Simulation summary

Compound	System	Functional	Remark	Spring constant for stretching between hydrogen and the closest boron atom [eV/Å²]	Bond-stretching force constant between hydrogen and each of its 2nd to 4th closest boron atoms [eV/Å²]
c-boron nitride	substitutional hydrogen impurity at the nitrogen site (H_N), net charge +2 e	HSE06	from a small supercell, whose images affect the defect strongly; rough, as a distortion around the defect is nearly unstable	-2.3	-3.2